Computed values

According to DD-PBE0, a hole-induced peroxide defect in amorphous InGaZnO<sub>4</sub> (self-trapped holes, net charge +2) (E<sub>F</sub> at the conduction band minimum, pristine-film reference, on atoms within a few Å of an O site with states at the VBM (original first shell: 1 Ga at 1.79 Å, 2 Zn at 1.90 and 2.05 Å)) (remark: a learned potential made the glass; not checked against measurements, and a related check on crystals missed; one site in one model) has an E<sub>f</sub> (q = +2) of 4.01 eV.
At the ωB97X-D3(BJ) level, gaseous GaCl2(NH2) (name: amidodichlorogallium) shows a distance from central Ga to ligand Cl of 2.121 Å, a Ga–N distance of 1.792 Å, a θ_Cl-Ga-Cl of 119 ° and a ∠Cl–Ga–N of 121 °.
According to r2SCAN+rVV10//rev-vdW-DF2, CH<sub>3</sub>C(C)OH/Rh(211) (remark: the same calculation in rev-vdW-DF2 missed its lab check; the slab's lower magnetic state isn't used) has a formation energy E<sub>f</sub> with respect to gaseous CH<sub>4</sub>, H<sub>2</sub>O and H<sub>2</sub> of 2.51 eV.
According to B2GP-PLYP-D3(BJ)//ωB97X-D3(BJ), the loss of CO from FeI(CO)<sub>4</sub> to give FeI(CO)<sub>3</sub> in the gas phase (remark: not checked against measurements; a ground state's spin is unsure) has a bond cleavage energy at 0 K of 1.40 eV.
At the r2SCAN+rVV10 level, a vacancy of Sb in free-standing monolayer antimonene (buckled honeycomb) (remark: such values missed their lab check) shows an acceptor ionization energy (0/-) of 1.30 eV, a (0/-) thermodynamic transition level below the conduction band edge of 0.20 eV and a (0/-1) transition level referenced to vacuum of -3.77 eV.
At the r2SCAN+rVV10 level, a short-circuited Cu(110)/Hf<sub>0.5</sub>Zr<sub>0.5</sub>O<sub>2</sub>(001)/Cu(110) capacitor with a polar Pca2_1 film (8 cation layers thick, ordered alloy, fcc Cu strained to match the film, abrupt interfaces, single domain, polarization relative to cubic fluorite) (remark: not checked against measurements) shows an out-of-plane electric field in the film (negative when opposite to the polarization) of 0.8 MV/cm.
At the r2SCAN level, an H atom (neighbours Ga at 1.96 Å (which has 4 O); nearest O at 2.62 and 2.63 Å; H at 0.884 Å) at an O vacancy holding two H (charge +1; as H2; the missing O was bonded to 3 Ga; nearest metals Ga at 2.2 Å, Ga at 2.2 Å, Ga at 2.5 Å, In at 3.5 Å and Ga at 3.7 Å) in a-In-Ga-O (cation ratio In:Ga = 1:5) (remark: not checked against measurements; a learned potential made the glass; it may ionize in a larger cell; this form is never the stable one in HSE06) shows a ¹H isotropic hyperfine coupling constant of 159 MHz, a ¹H hyperfine coupling tensor principal component (smallest in magnitude) of 144 MHz, an intermediate-magnitude principal value of the ¹H hyperfine tensor of 146 MHz and a largest-magnitude eigenvalue of the ¹H hyperfine matrix of 186 MHz.
According to PBEsol on HSE06 geometries, a vacancy of O next to a vacancy of O in HfO2 (Pca21) (charge -1, spin 1/2, on the O site with 4 Hf at a mean 2.18 Å and the O site with 4 Hf at a mean 2.18 Å, about C1 symmetry, nucleus: Hf with 6 O at 2.04 to 2.23 Å, 3.84 Å from the atom with the most spin) (remark: hardly checked against measurements for such a metal; this charge is never the stable one; the electron may be partly the host's own; the orbital term is left out, and may be large; the isotropic part lacks core polarization) has an isotropic component of the ¹⁷⁷Hf hyperfine tensor of 44.8 MHz and a ¹⁷⁷Hf dipolar HFC A<sub>dip</sub> (A∥ = A<sub>iso</sub> + 2A_dip) of 4.62 MHz.
According to PBEsol on r2SCAN+rVV10 geometries, a shorted SrRuO<sub>3</sub>(001)/BaTiO<sub>3</sub>(001)/SrRuO<sub>3</sub>(001) MFM stack (tetragonal P4mm ferroelectric, RuO<sub>2</sub> electrode termination) (17 cation planes thick, ending in BaO, cubic perovskite SrRuO3 strained to fit the film, abrupt single-domain model, with Pb in place of all the outermost cations at its top interface, polarized toward the top interface) (remark: not checked against measurements; sensitive to spin; a band edge may be pinned at the Fermi level) has an out-of-plane electric field in the film (negative when opposite to the polarization) of -2.1 MV/cm.
At the r2SCAN level, intermetallic CrGa<sub>4</sub> (Im-3m) (crystal structure from r2SCAN) shows a ρλ at constant λ of 109 ×10⁻¹⁶ Ω m².
At the scalar-relativistic ωB97M-V level, an isolated B⁰–Pb⁰ atom pair (pair energy minus the sum of the isolated-atom energies, lowest state found) (remark: not checked against measurements) shows an interaction potential at an internuclear distance of 0.5 Å of 693.3 eV, an interaction potential at an internuclear distance of 0.6 Å of 398.8 eV and an interaction potential at an internuclear distance of 0.7 Å of 234.9 eV.
According to transition-state theory on HSE06-D3(BJ)//r2SCAN+rVV10, the etch step F2(g) → F (on a further Ge) + F (on its neighbour Si and the site's own Ge), with the surface's Si-Ge (the named bond) parted (the first reaction of F2 near the Ge-Si back bond of (*Si)2(*SiF)GeF) on Si<sub>0.5</sub>Ge<sub>0.5</sub>(100)(2×1) with one F per dimer atom (at a site where one Si atom starts bonded to Si at 2.35, Ge at 2.39, Ge at 2.40, Ge at 2.40 Å, 1.22 nm² cell) (remark: r2SCAN+rVV10 missed its lab check on barriers; another bond may react more easily; one random arrangement of the alloy) has a lg(r/s⁻¹) per free surface site at 25 °C, starting from the gas at a pressure of 1 Torr of 1.0, a lg(r/s⁻¹) per free surface site at 250 °C, starting from the gas at a pressure of 1 Torr of 1.9 and a lg(r/s⁻¹) per free surface site at 600 °C, starting from the gas at a pressure of 1 Torr of 2.6.
At the r2SCAN ΔSCF level, an O atom (neighbours Zn at 2.02 Å (which has 5 O), Zn at 2.13 Å (5 O), In at 2.17 Å (5 O), In at 2.19 Å (5 O); 2.45 Å from the defect) at an O vacancy (charge 0; the missing O was bonded to 2 In and 3 Zn; nearest metals Zn at 2.0 Å, In at 2.0 Å, Zn at 2.1 Å, In at 2.2 Å and Zn at 2.5 Å) in amorphous In-Zn oxide (In:Zn = 1:2) (remark: not checked against measurements; a learned potential made the glass; it may ionize in a larger cell) shows a ΔE<sub>B</sub>(O 1s) with respect to the pristine-film O average of -0.18 eV.
According to rev-vdW-DF2, the C11b MoSi2(110) / one sheet of h-BN / C11b MoSi2(110) junction (listed from the bottom up, matched at 1:3:1 surface cells, strained by up to 2.2%, close-packed rows parallel, taking the sheet's zigzag rows) (remark: the same calculation in r2SCAN missed its lab check; an idealized interface) has a work of adhesion (between the h-BN and the upper MoSi2) of 0.79 J/m².
At the r2SCAN level, clean PdSi(010) surface (MnP-type structure) (A = 137 Å² per surface cell) (remark: not checked against measurements) shows a share of surface-reflected electrons that conserve k∥ of 1 and an electron band-switching probability on reflection of 0.31.
According to rev-vdW-DF2, cleavage of hydrogen from surface-bound CHNH<sub>2</sub>, with CNH<sub>2</sub> and H both staying adsorbed, on CoSi<sub>2</sub>(111) terminated by silicon has a length of the breaking C-H bond in the transition state of 1.44 Å, a modulus of the imaginary harmonic frequency of the transition structure on a rigid slab of 667 1/cm, a Q<sub>ads</sub>^TS (Bader, net) of -0.62 e and a change in forward activation energy on including zero-point energy of -0.15 eV.
At the rev-vdW-DF2//r2SCAN+rVV10 level, the reaction HBr(g) → Br(surface) + 1/2 H2(g) on initially bare NiSi(010), in the setting Pnma, whose b is the shortest axis, after adsorbing 3.5 Br per nm² (1.13 nm² cell) (remark: not checked against measurements; a rebuilt layer, which a real surface needn't reach; the starting surface has a lower form) shows a mean reaction energy between zero coverage and this coverage of -1.42 eV.
According to a collision-limit estimate on ωB97M-V//PBE0-D3(BJ), the gas-phase reaction [AlH2(SH)]2 → 2 AlH2(SH) (remark: not checked against measurements) has an upper-bound log10 k(p→∞) at 200 °C, with k in s⁻¹ of 2.0, an upper-bound log10 k(p→∞) at 300 °C, with k in s⁻¹ of 5.0 and an upper-bound log10 k(p→∞) at 400 °C, with k in s⁻¹ of 7.0.
According to LAK on r2SCAN geometries, an O atom (bonded to 1 In, 1 Ga and 2 Zn at 1.84 to 2.28 Å) in a-InGaZnO (In:Ga:Zn = 4:2:3) (defect-free quenched configuration #1) (remark: such values missed their lab check; a learned potential made the glass) has a ¹⁷O NMR quadrupolar coupling parameter C_Q of 4.04 MHz.
At the B2GP-PLYP-D3(BJ)//ωB97X-D3(BJ) level, e + CF<sub>2</sub>BrI → I + CF<sub>2</sub>Br+ + 2e (dissociative ionization, gas phase) (remark: this method's mean absolute error is over its lab check's limit) shows a 0 K thermochemical threshold energy of 10.35 eV.
According to PBEsol ΔSCF on r2SCAN+rVV10 geometries, a Cl atom (bonded to 3 Ru of the surface; one of 2 alike) of reacted PCl3 (split into ClP (on O and Ru) and 2 × Cl (on Ru)) on Ru(0001), with a quarter layer of O in hcp hollows (2×2) (coverage 0.99 per nm²) (remark: its lab check passed, but had no case like this; other products may be lower) has a Cl 2p3/2 BE (vs. E<sub>F</sub>, one-point calibration to experiment) of 198.58 eV.
According to r2SCAN, H interstitial in amorphous In-Ga-Zn-O (In:Ga:Zn = 10:1:1) (averaged across samples, E<sub>F</sub> at the CBM, relative to half the H<sub>2</sub> energy) (remark: a learned potential made the glass; not checked against measurements) has a formation energy at the most stable site in charge state +1 of -1.75 eV and a formation energy at the most stable site in charge state -1 (hydride only at charge -1) of 0.96 eV.
At the r2SCAN+rVV10 level, the reaction O-H* + Sn(NMe2)4 → O-Sn(NMe2)3* + HNMe2 (first ligand exchange) on hydroxylated rutile SnO<sub>2</sub>(110) with 4.7 terminal and 4.7 bridging OH groups per nm² (in-plane supercell area 1.29 nm²) (remark: this method missed its lab check on barriers; a barrierless path may exist; other bonds change too; sensitive to the slab's thickness) shows a reverse barrier height with respect to the products in their adsorbed state of 0.88 eV and an E<sub>a</sub>,overall incl. desorption (largest energy increase from any state to a later one) of 0.83 eV.
According to PBEsol ΔSCF on r2SCAN+rVV10 geometries, a C atom (bonded to 2 H, C and Al) of intact adsorbed AlEt3 on bare Ir(111) surface (coverage 0.98 × 10¹⁴ cm⁻²) (remark: not checked against measurements; partly dissociated, with a bond stretched by over 18%) has a core-level C 1s binding-energy shift (relative to C bonded to 2 H, C and Al in gaseous AlEt3, after adding the adsorbate-free surface's work function) of -0.40 eV.
At the HSE06+rVV10 on r2SCAN+rVV10 geometries level, one Al atom on a free-standing trigonal-prismatic (1H) WSe<sub>2</sub> monolayer with two adjacent Se top-bottom pairs missing (remark: not checked against measurements; leaving the opening costs more) shows a penetration barrier through the sheet from the landing site of 0.48 eV and a ΔE‡ for passage through the sheet from the most stable site of 0.69 eV.
At the HSE06 on r2SCAN geometries level, the γ-line for a rigid shift of 1/6[11-2] on the (111) plane of Ge (germanium) (Fd-3m) (glide set, free-hole concentration of 2×10²⁰ cm⁻³) (remark: not checked against measurements; the cell has little or no gap) shows an unstable stacking energy, atoms relaxed only perpendicular to the fault plane of 1674 mJ/m² and a generalized stacking fault energy (GSFE) at the end of the slip path, relaxed only normal to the fault plane of 65.7 mJ/m².
According to r2SCAN-D4/SMD//B3LYP-D4, the aqueous cleavage of the Si-Si bond of Si(SiH3)(PH2)(OH)-SiH3 (a cluster model of silicon with phosphorus) by OH⁻ (3 further explicit waters, etchant at 1 mol/L, associative path) (remark: this method missed its lab check; the change with temperature is unreliable) has a lg(k/s⁻¹) per bond from Eyring theory at 80 °C and c(etchant) = 1 mol/L of 3.4.
At the ωB97M-V/C-PCM//B3LYP-D4 level, H<sub>3</sub>PO<sub>4</sub>-assisted hydrolysis of the Si–N bond in SiH<sub>2</sub>(NH<sub>2</sub>)-NHSiH<sub>3</sub> (a cluster model of H-rich nitride or polysilazane) in aqueous solution (associative attack at 1 molar etchant, with 3 more water molecules included explicitly) (remark: this method missed its lab check; no saddle was found, so a constrained structure stands in for it) shows a G(TS6, Si-N breaking) − G(separated reactants) at 25 °C of 1.3 kJ mol⁻¹.
According to DD-PBE0 on r2SCAN geometries, a single Na impurity in phosphosilicate glass at 1 P : 8 Si (charge q = +1, E<sub>F</sub> − E<sub>VBM</sub> = E<sub>g</sub>/2, mean of the per-cell minimum-energy sites) (remark: not checked against measurements; the glass is a bond-switching model) has an E<sub>sol</sub> vs. isolated Na atom of -3.64 eV.
According to HSE06, a vacancy of Si next to interstitial O in β-Si3N4 (P63/m) (charge +3, spin 1/2, about C1 symmetry, nucleus: Si with 4 N at 1.71 to 1.77 Å, 2.68 Å from the atom with the most spin) (remark: the isotropic part lacks core polarization) has an isotropic hyperfine constant a(²⁹Si) of -35.2 MHz and a silicon-29 dipolar hyperfine coupling constant (A∥ − A<sub>iso</sub>)/2 of -3.87 MHz.
At the HSE06 on r2SCAN+rVV10 geometries level, paired La_Hf and V_O at the 180° DW on (100) in o-HfO<sub>2</sub> (Pca2_1) (with the tetragonal pattern reversed and the polar layers in register, charge +1, defect at (0, 0, 0) and (0.25, -0.25, -0.25) of the non-polar parent's cell, 3-fold O site, one defect per 51 Å² of wall, wall moving with oxygen crossing the cation plane) (remark: not checked against measurements) shows a pristine-wall migration barrier for the same area of wall of 0.097 eV.
According to transition-state theory on optB88-vdW//r2SCAN+rVV10, tetrakis(dimethylamido)hafnium adsorbed on amorphous TiO<sub>2</sub> with 4.1 OH/nm² (in-plane cell area 1.46 nm²) (remark: not checked against measurements; one patch of a glass that a learned potential made) has an Arrhenius activation energy for molecular desorption (250 °C) of 2.17 eV, a common logarithm of k<sub>des</sub> in s⁻¹ for the molecularly adsorbed species leaving intact at 150 °C of -1.3, a common logarithm of k<sub>des</sub> in s⁻¹ for the molecularly adsorbed species leaving intact at 250 °C of 3.6, a common logarithm of k<sub>des</sub> in s⁻¹ for the molecularly adsorbed species leaving intact at 350 °C of 7.0 and a common logarithm of k<sub>des</sub> in s⁻¹ for the molecularly adsorbed species leaving intact at 450 °C of 9.4.